Calculated properties

crystal & case & method & remark & result \\
\hline
methylated amorphous SiO2 (a model of SiOCH), with 2.8 Si-CH3 and 1.4 OH per nm² & reaction OH* + BuPO3H2 → O2P(OH)Bu* + H2O (BuPO3H2 = butylphosphonic acid), 1.45 nm² cell & r²SCAN+rVV10 & this method missed its lab check on barriers; one patch of a glass that a learned potential made; the slab may have a lower form & reaction barrier from the adsorbed state 0.79 eV; transition-state energy referenced to the reactants at infinite separation -0.51 eV \\
Si(111), with one F on each top Si atom & etch step (*Si)2SiF2 + HF(g) → (*Si)SiF3 + *SiH (HF breaking the Si-Si back bond; once the site has reacted with 1 F2), 1.15 nm² cell & rev-vdW-DF2//r²SCAN+rVV10 & r2SCAN+rVV10 missed its lab check on barriers; an adsorbed atom starts beneath the surface & energy barrier from the adsorbed state 1.25 eV; energy of the TS referenced to the separated reactants 1.10 eV; overall barrier (largest rise from any state to a later one) 1.25 eV \\